Calculated properties

[PBEsol on HSE06 geometries] alpha-Al2O3 [R-3c], Mg on Al's site next to Zr on Al's site, charge -1, spin 1/2, about C1 symmetry, nucleus: Al with 6 O at 1.84 to 2.01 Å, 3.52 Å from the atom with the most spin: quadrupole coupling eQVzz/h of ²⁷Al = -5.70 MHz, net spin on the atom (in its Voronoi cell) = 0.005 electrons
[r2SCAN + T-matrix] Si, interstitial C atom, neutral (remark: not checked against measurements; rough, as its electronic state depends on the k-points; rough, as an atom is too loosely held to be harmonic): lowest resonant phonon-scattering frequency (sharp or broad, from the scattering phase shifts) = 2.9 THz
[r2SCAN with semicore states] amorphous indium gallium zinc oxide with an atomic ratio of In:Ga:Zn = 1:3:2, Zn atom (bonded to 3 O at 1.82 to 1.97 Å), defect-free, quenched sample 8 (remark: such values missed their lab check; a learned potential made the glass): quadrupole coupling C_Q of ⁶⁷Zn = 48.0 MHz
[DD-r2SCAN] C [Fd-3m], Al on C's site next to Al on C's site, in its lowest form at each charge (remark: the pair may not be bound): transition level above valence band (0/-1) = 4.05 eV, pressure coefficient of the transition level's height above the valence band (0/-1) = 10 meV/GPa, pressure coefficient of the transition level's depth below the conduction band (0/-1) = -4 meV/GPa
[rev-vdW-DF2] the reaction Ti(N(CH3)2)3Cp(g) + 2 SiH3Cl(g) → TiSi(s) + 3 CH3NCH2(g) + SiCl2(g) + 5/2 C2H4(g) + 2 H2(g) (remark: this method missed its lab check, putting depositions too far uphill): electronic reaction energy = 5.40 eV, reaction free energy with each gas at 1 bar (200 °C) = 1.09 eV, reaction free energy with each gas at 1 bar (300 °C) = 0.26 eV, reaction free energy with each gas at 1 bar (400 °C) = -0.57 eV
[r2SCAN on HSE06 geometries] Ge, P-vacancy complex, at the measured lattice, charge -2, spin 1/2, about Cs symmetry, nucleus: Ge with 4 Ge at 2.46 to 2.53 Å, 2.53 Å from the atom with the most spin, mean of 2 alike (remark: probably depends on the cell's size; sensitive to the k-mesh; the isotropic part lacks core polarization): isotropic ⁷³Ge hyperfine coupling a = -27.9 MHz, axial ⁷³Ge hyperfine coupling b (A∥ = a + 2b) = -3.40 MHz
[RPBE//r2SCAN+rVV10] initially bare InP(110), after adsorbing 8.2 I per nm², removal of one surface atom as PI3(g), 1.47 nm² cell (remark: not checked against measurements; a rebuilt layer, which a real surface needn't reach; an upper bound): removal energy (at the easiest site found, with any ligands taken from the surface) = 1.38 eV
[a mean-field microkinetic model on rev-vdW-DF2 (worse than guessing on published processes)] thermal ALD of Ni onto the Ni(111) surface, NiCp2 pulse, then O3 pulse, then H2 pulse, doses: 10 Pa for 2 s then 100 Pa for 10 s then 100 Pa for 10 s, with 5 s purges (remark: this model missed its lab check; may miss an oxide, with no Hubbard U; the model has no sink for the precursor's carbon, so any that stays limits growth; the precursor may go on decomposing, so the real window may end far lower; the film may be impure; the window has gaps): lowest temperature of the ALD window (scanned from 50 to 400 °C) = 75 °C
[LAK on r2SCAN geometries] amorphous indium gallium zinc oxide with an atomic ratio of In:Ga:Zn = 2:3:1, H on metal at an O vacancy holding one H (charge +1) (remark: such values missed their lab check, which had only other elements; a learned potential made the glass; some sites include a lasting rearrangement of the glass): size of the quadrupole coupling C_Q of ²H (mean over 24 sites) = 0.068 MHz, size of the quadrupole coupling C_Q of ²H (lowest of 24 sites) = 0.027 MHz, size of the quadrupole coupling C_Q of ²H (highest of 24 sites) = 0.103 MHz, scatter (1σ) of the size of the quadrupole coupling C_Q of ²H (over 24 sites) = 0.019 MHz, size of the quadrupole coupling C_Q of ²H (mean over the 3 sites where it's bonded to 2 Ga) = 0.077 MHz, size of the quadrupole coupling C_Q of ²H (mean over the 15 sites where it's bonded to 1 In and 1 Ga) = 0.074 MHz
[PBEsol] hydroxylated m-ZrO2(-111) with 4.5 bridging OH/nm², band of the bend of OH bonded to two Zr (the higher in wavenumber of 2 such; one mode per cell) at the reacting site before the step O-HfCl3* + H2O → O-HfCl2(OH)* + HCl (earlier: HfCl4 binds at O-H and loses Cl as HCl), 1.3 nm² cell (remark: not checked against measurements): infrared intensity (per cell, field normal to the surface) = 0.3 km/mol
[r2SCAN + T-matrix and Boltzmann transport] ZnO, Cu-on-Zn substitution, charge +1, 2 unpaired electrons, no free-carrier scattering, averaged over directions (remark: this method missed its lab check on dopants that give free carriers; the defect's scattering is probably a little low; leaves out scattering by the defect's spin or reorientation; the change in the bonds probably reaches beyond the atoms calculated; sensitive to a small gap between the defect's levels): lattice thermal conductivity at 300 K (1e17 defects/cm³) = 48.1 W/(m K), lattice thermal conductivity at 300 K (1e18 defects/cm³) = 48.0 W/(m K), lattice thermal conductivity at 300 K (1e19 defects/cm³) = 46.9 W/(m K), lattice thermal conductivity at 300 K (1e20 defects/cm³) = 39.3 W/(m K), lattice thermal conductivity at 300 K (1e21 defects/cm³) = 20.2 W/(m K)
[transition-state theory on r2SCAN+rVV10] a-SiO2 (4.1 Si-CH3/nm²), etch step (*O)2Si(CH3)2 + H2O(g) → (*O)2Si(CH3)(OH) + CH4(g) (H2O replacing CH3), at the Si that starts bonded to O at 1.64, O at 1.65, C at 1.84 and C at 1.85 Å, whose 1.85 Å bond breaks, 1.45 nm² cell (remark: this method missed its lab check on barriers; may include the release of crowding strain; one patch of a glass that a learned potential made; one site of one small amorphous model): log10 of the rate constant of crossing the barrier in s⁻¹ (from the adsorbed state, 25 °C) = -25.0, log10 of the rate constant of crossing the barrier in s⁻¹ (from the adsorbed state, 250 °C) = -9.5
[r2SCAN+rVV10 with HSE06 band edges] zinc-blende GaSb [F-43m], Li on Ga's site, in the growth that favours it most, with chemical potentials relative to the elements of -0.98 eV for Li and -0.42 eV for Ga (remark: an unsure finite-size correction; not checked against measurements): formation energy with Fermi level at valence band top (charge -2) = 1.82 eV, formation energy with Fermi level in mid gap = 0.94 eV
[optB86b-vdW] 6-layer stack of BN in Ab Bc Ab Ca Bc Ca stacking, sites lettered from the bottom, anions in capitals (remark: not checked against measurements): lattice constant (fixed at the lone layer's) = 2.510 Å, electrostatic potential step (vacuum above minus below) = -153.4 mV, out-of-plane 2D polarization (positive upward) = -1.358 pC/m
[rev-vdW-DF2//r2SCAN+rVV10] (110) facet of ZnF2, ligand transfer F* + GeCl4 → Cl* + GeFCl3, which hands Cl to a top Zn atom (originally bonded to 5 F), 1.65 nm² cell (remark: r2SCAN+rVV10 missed its lab check on barriers): activation barrier (from the adsorbed state) = 0.53 eV, transition-state energy (relative to the separated reactants) = -0.11 eV, reverse barrier (from the adsorbed products) = 0.21 eV
[DD-PBE0 on HSE06 geometries] rutile GeO2 [P42/mnm], N-on-O substitution paired with an As-on-Ge substitution, charge +1, spin 1/2, about Cs symmetry, nucleus: As with 5 O at 1.81 to 1.86 Å and 1 N at 1.88 Å, part of the defect, 1.88 Å from the atom with the most spin (remark: the isotropic part lacks core polarization): isotropic ⁷⁵As hyperfine coupling a = -103 MHz, axial ⁷⁵As hyperfine coupling b (A∥ = a + 2b) = -4.20 MHz
[HSE06] sinoite (Si2N2O), N-on-O antisite paired with an Al-on-Si substitution, charge 0, spin 1, about C1 symmetry, nucleus: N with 3 Si at 1.70 to 1.74 Å, 2.73 Å from the atom with the most spin: isotropic ¹⁴N hyperfine coupling a = 3.51 MHz, axial ¹⁴N hyperfine coupling b (A∥ = a + 2b) = 1.92 MHz, quadrupole coupling eQVzz/h of ¹⁴N = -1.90 MHz, field-gradient asymmetry η = 0.02, net spin on the atom (in its Voronoi cell) = 0.063 electrons, net s spin on the atom (in its PAW sphere) = 0.003 electrons
[HSE06 on r2SCAN geometries] amorphous Ga-Zn mixed oxide with a molar Ga-to-Zn ratio of 1:5, O atom (bonded to 4 Zn; 3.07 Å from the defect) at an O vacancy holding two H (charge 0; as two H on metals; the missing O was bonded to 4 Zn; nearest metals Zn at 1.6 Å, Zn at 2.1 Å, Zn at 2.1 Å, Zn at 2.7 Å and Zn at 3.5 Å) (remark: such values missed their lab check; a learned potential made the glass; includes a lasting rearrangement of the glass): quadrupole coupling C_Q of ¹⁷O = -1.26 MHz
[r2SCAN] O diffusion along the Σ17 (530)[001] symmetric tilt grain boundary in bcc Mo (remark: this method missed its lab check; the path in the bulk is nearly flat, and its top is unsure): activation energy in the easiest direction minus the bulk's = 1.11 eV, activation energy in the easiest direction minus the bulk's, plus the segregation energy = -1.18 eV
[r2SCAN-D4/SMD//B3LYP-D4] aqueous cleavage of the Si-O bond of SiF3-OAl(OH)3⁻ (a cluster model of a silicate of Al) by water (helped by H3PO4), 3 further explicit waters, etchant at 1 mol/L, associative path (remark: this method missed its lab check; the vibrations don't confirm a saddle; includes the metal's uptake of water; the metal may hold too few waters; forms with a further bridge, which can be much lower, were left out): Gibbs energy of the fifth transition state relative to the separated reactants (Si-O breaks, 25 °C) = 25.0 kJ/mol
[r2SCAN] amorphous Ga-Zn mixed oxide with a molar Ga-to-Zn ratio of 5:1, Ga atom (bonded to 4 O; 3.15 Å from the defect) at an O vacancy holding one H (charge +1; as H on metal; the missing O was bonded to 3 Ga; nearest metals Ga at 1.6 Å, Ga at 1.9 Å, Ga at 2.3 Å, Ga at 3.2 Å and Ga at 3.6 Å) (remark: not checked against measurements; a learned potential made the glass; includes a lasting rearrangement of the glass; without the cell's charged background, about 0.2 eV higher per unit of positive charge; with the core hole its sign may differ): initial-state Ga 1s binding-energy shift (relative to its element's mean in the defect-free film) = 0.15 eV, initial-state Ga 1s binding-energy shift (relative to the same atom without the defect) = 0.14 eV
[PBEsol on rescaled r2SCAN geometries (VASP)] Au [Fm-3m], F in an interstitial site at the intrinsic (111) stacking fault (remark: not checked against measurements): segregation energy (on the lowest site in the fault, negative if bound) = 0.002 eV
[r2SCAN+rVV10] (110) face of In0.5Ga0.5As with no preadsorbed species, etch step CH3Cl(g) → CH3 (on 1 As) + Cl (on 1 In) (CH3Cl breaking its C-Cl bond), 1.46 nm² cell (remark: not checked against measurements; the alloy is an ordered stand-in): activation barrier (from the adsorbed state) = 0.62 eV, transition-state energy (relative to the separated reactants) = 0.04 eV, reverse barrier = 1.53 eV, overall barrier (largest rise from any state to a later one) = 0.62 eV
[rev-vdW-DF2] the reaction CH2CH(CH2)O* + O* → CH2CH(CH)O* + OH* on Rh(100): C-H distance in the transition state (breaking bond) = 1.43 Å, H-O distance in the transition state (forming bond) = 1.22 Å, magnitude of the transition state's imaginary frequency (rigid slab) = 1524 cm-1, net Bader charge on the adsorbate in the transition state = -1.19 e, zero-point correction to the forward barrier = -0.15 eV
[LAK on r2SCAN geometries] amorphous indium gallium zinc oxide with an atomic ratio of In:Ga:Zn = 10:1:1, O atom (bonded to 1 In and 3 Zn; to 2 In and 2 Zn without the defect; 3.12 Å from the defect) at an O vacancy holding one H (charge -1; as H on metal; the missing O was bonded to 4 In; nearest metals In at 2.0 Å, In at 2.4 Å, Zn at 2.6 Å, In at 2.8 Å and In at 2.8 Å) (remark: such values missed their lab check; a learned potential made the glass; it may ionize in a larger cell; metals trap two of the electrons, and in HSE06 such forms are almost never as stable as charge +1; includes a lasting rearrangement of the glass): quadrupole coupling C_Q of ¹⁷O = -0.67 MHz
[r2SCAN with HSE06 band edges] cubic CdS [F-43m], Pt-on-Cd substitution, in the growth that favours it most, with chemical potentials relative to the elements of -0.14 eV for Pt and -0.66 eV for Cd (remark: not converged with the cell's size; an unsure finite-size correction; not checked against measurements): formation energy with Fermi level at valence band top (charge +3) = 1.75 eV
[optB88-vdW//rev-vdW-DF2] H transfer from adsorbed SiH2Cl2 to the surface, leaving adsorbed SiHCl2, on Si-terminated C54-TiSi2(111) already bearing 4.4 CH3CH(CH3)O per square nanometer, 1.36 nm² cell (remark: not checked against measurements; the surface itself rearranges; the layer rearranges into a lower form than its reference; an adsorbed state may be short-lived; the layer rearranges into a higher form than its reference, and a lower one may exist; the layer has a lower arrangement that the search missed; the search may have missed a lower arrangement of the layer): reaction energy (each species adsorbed separately) = 0.43 eV
[BEEF-vdW on rev-vdW-DF2 geometries] adsorbate-free Cu(110) surface, ordered monolayer of the phosphonic acid C4H11O3P (R-PO(OH)2 → RPO3H* + ½ H2, R = butyl), 3.72 molecules per nm², 1 per cell (remark: not checked against measurements; a thicker slab binds a little more weakly): reaction energy per molecule (from the uncoated surface and the gas, negative if favourable) = -1.67 eV
[TASK] C dangling bond (backed by three Si, a C adatom over a second-layer C) with B in place of the C near the interface of SiO2 on the polar faces of 4H-SiC, 0.4 Å into the amorphous SiO2 from interface 1, the Si face, (0001), of 4H-SiC against SiO2 (remark: one site in one model; shallow levels aren't counted): stable charge across the gap of 4H-SiC = 0.00 e
[LAK on r2SCAN geometries] In2O3 with an amorphous structure, O atom (bonded to 4 In at 2.10 to 2.30 Å) (the lower in coupling of 2 such), defect-free, quenched sample 5 (remark: such values missed their lab check; a learned potential made the glass; the sign means little, as η is near 1): quadrupole coupling C_Q of ¹⁷O = -1.90 MHz
[transition-state theory on RPBE//r2SCAN+rVV10] clean Ru(0001) slab, etch step CHF3(g) → CHF2 (on 2 Ru) + F (on 1 Ru) (CHF3 breaking its C-F bond), 1.01 nm² cell (remark: not checked against measurements; a lower path may exist; its electronic state is in doubt): log10 of the rate of crossing the barrier in s⁻¹ (from the gas at 1 Torr, per free site, 25 °C) = -30.8, log10 of the rate of crossing the barrier in s⁻¹ (from the gas at 1 Torr, per free site, 250 °C) = -16.3, log10 of the rate of crossing the barrier in s⁻¹ (from the gas at 1 Torr, per free site, 600 °C) = -8.3
[LAK with a full core hole on r2SCAN geometries] amorphous indium gallium zinc oxide with an atomic ratio of In:Ga:Zn = 1:1:2, O atom (of a hydroxyl; neighbours Zn at 2.03 Å (which has 4 O), Zn at 2.11 Å (5 O), In at 2.18 Å (6 O); H at 0.983 Å; 0.98 Å from the defect) at interstitial H (charge +1; as a hydroxyl; nearest metals In at 2.5 Å, Zn at 2.5 Å, Zn at 2.5 Å, Ga at 2.9 Å and In at 3.2 Å) (remark: such values missed their lab check; a learned potential made the glass): shift of the onset of the O K-edge absorption (relative to the same atom without the defect) = 2.24 eV, shift of the centroid of the O K-edge absorption (relative to the same atom without the defect) = 0.58 eV